Computed values

With rev-vdW-DF2, we obtain for an ordered monolayer of the amine C12H27N (R-NH2 → RNH2*, R = dodecyl) on bare tetragonal W2N(001), of the β-Mo2N type (5.46 molecules per nm², 1 per cell) (remark: this kind of calculation missed its lab check; such changes were mostly too negative; its size may be too small, as electrons can leak through the layer) a work function shift ΔΦ on coating of -2.59 eV.

Calculations on an ordered monolayer of the phosphonic acid C11H25O4P (R-PO(OH)2 → RPO3H* + ½ H2, R = 11-hydroxyundecyl) on clean Ni(111) (areal density 3.85 nm⁻², 1-molecule supercell) with BEEF-vdW on rev-vdW-DF2 geometries (remark: this kind of calculation missed its lab check; such changes were mostly too negative) yield a work function shift ΔΦ on coating of -1.50 eV.

With rev-vdW-DF2, we obtain for an ordered monolayer of the carboxylic acid C7H6O2 (R-COOH → RCOO* + H*, R = phenyl, H* on a surface anion) on clean AlN(10-10) (areal density 3.24 nm⁻², 1-molecule supercell) (remark: this kind of calculation missed its lab check; such changes were mostly too negative) a vacuum level shift ΔE_vac on coating, excluding band bending of -1.76 eV.

Calculations on an ordered monolayer of the phosphonic acid C11H23O3P (R-PO(OH)2 → RPO3H* + ½ H2, R = undec-10-enyl) on clean TiN(100) (areal density 4.48 nm⁻², 2-molecule supercell) with r²SCAN+rVV10 on rev-vdW-DF2 geometries (remark: this kind of calculation missed its lab check; such changes were mostly too negative) yield a work function shift ΔΦ on coating of 0.86 eV.

With rev-vdW-DF2, we obtain for an ordered monolayer of C6H6O (R-OH → RO* + ½ H2, R = phenyl) on clean RuAl(110) (areal density 3.99 nm⁻², 2-molecule supercell) (remark: this kind of calculation missed its lab check; r2SCAN+rVV10's magnetism here may be an artefact; such changes were mostly too negative) a work function shift ΔΦ on coating of -1.28 eV.

With r²SCAN+rVV10 on rev-vdW-DF2 geometries, we obtain for an ordered monolayer of the alcohol C12H26O (R-OH → RO* + ½ H2, R = dodecyl) on clean Ir(111) (areal density 4.49 nm⁻², 2-molecule supercell) (remark: this kind of calculation missed its lab check; such changes were mostly too negative) a work function shift ΔΦ on coating of -1.46 eV.

Calculations on an ordered monolayer of the thiol C11H24OS (R-SH → RS* + H*, R = 11-hydroxyundecyl, H* on a surface anion) on pristine (110) surface of rutile TiO2 (areal density 3.49 nm⁻², 2-molecule supercell) with r²SCAN+rVV10 on rev-vdW-DF2 geometries (remark: this kind of calculation missed its lab check; sensitive to the slab's thickness; such changes were mostly too negative; protons moved, so the layer isn't quite the equation's product) yield a vacuum level shift ΔE_vac on coating, excluding band bending of -1.34 eV.

With rev-vdW-DF2, we obtain for an ordered monolayer of the thiol C6HF5S (R-SH → RS* + ½ H2, R = pentafluorophenyl) on clean W(110) (areal density 3.54 nm⁻², 2-molecule supercell) (remark: this kind of calculation missed its lab check; such changes were mostly too negative; a packing with broken molecules is lower, so the layer may not last) a work function shift ΔΦ on coating of -0.01 eV.

With r²SCAN+rVV10 on rev-vdW-DF2 geometries, we obtain for an ordered monolayer of the carboxylic acid C7H6O2 (R-COOH → RCOO* + ½ H2, R = phenyl) on clean Nb(110) (areal density 5.21 nm⁻², 2-molecule supercell) (remark: this kind of calculation missed its lab check; such changes were mostly too negative; a carboxylate has bent over, and binds through its carbon too) a work function shift ΔΦ on coating of -1.16 eV.

Calculations on an ordered monolayer of the phosphonic acid C2H7O3P (R-PO(OH)2 → RPO3H* + H*, R = ethyl, H* on a surface anion) on bare wurtzite ZnO(10-10) (2.98 molecules per nm², 1 per cell) with rev-vdW-DF2 (remark: this kind of calculation missed its lab check; such changes were mostly too negative) yield a vacuum level shift ΔE_vac on coating, excluding band bending of -0.59 eV.

With BEEF-vdW on rev-vdW-DF2 geometries, we obtain for an ordered monolayer of the amine C4H11N (R-NH2 → RNH2*, R = butyl) on pristine (110) surface of rutile SnO2 (areal density 4.66 nm⁻², 2-molecule supercell) (remark: this kind of calculation missed its lab check; sensitive to the slab's thickness; such changes were mostly too negative; not every molecule is bonded to the surface) a vacuum level shift ΔE_vac on coating, excluding band bending of -2.14 eV.

Calculations on an ordered monolayer of the amine C12H27N (R-NH2 → RNH2*, R = dodecyl) on clean Ta(110) (areal density 5.21 nm⁻², 2-molecule supercell) with rev-vdW-DF2 (remark: this kind of calculation missed its lab check; such changes were mostly too negative) yield a work function shift ΔΦ on coating of -3.04 eV.

Calculations on an ordered monolayer of the sulfonic acid C4H10O3S (R-SO3H → RSO3* + ½ H2, R = butyl) on bare Rh(111) (4.02 molecules per nm², 1 per cell) with rev-vdW-DF2 (remark: this kind of calculation missed its lab check; such changes were mostly too negative) yield a work function shift ΔΦ on coating of -2.70 eV.

With optB88-vdW on rev-vdW-DF2 geometries, we obtain for an ordered monolayer of the sulfonic acid C8H18O3S (R-SO3H → RSO3* + H*, R = octyl, H* on a surface anion) on uncoated hexagonal La2O3 (0001) (areal density 2.99 nm⁻², 2-molecule supercell) (remark: this kind of calculation missed its lab check; such changes were mostly too negative; includes a rearrangement of the surface) a vacuum level shift ΔE_vac on coating, excluding band bending of -0.38 eV.

With r²SCAN+rVV10 on rev-vdW-DF2 geometries, we obtain for an ordered monolayer of the alkyne C6H10 (R-C≡CH → RCC* + ½ H2, R = butyl) on clean Ag(111) (areal density 3.97 nm⁻², 2-molecule supercell) (remark: this kind of calculation missed its lab check; such changes were mostly too negative) a work function shift ΔΦ on coating of -1.47 eV.

Calculations on an ordered monolayer of the phosphonic acid C11H26NO3P (R-PO(OH)2 → RPO3H* + ½ H2, R = 11-aminoundecyl) on clean Au(111) (areal density 3.43 nm⁻², 1-molecule supercell) with r²SCAN+rVV10 on rev-vdW-DF2 geometries (remark: this kind of calculation missed its lab check; such changes were mostly too negative; without the herringbone reconstruction) yield a work function shift ΔΦ on coating of -1.05 eV.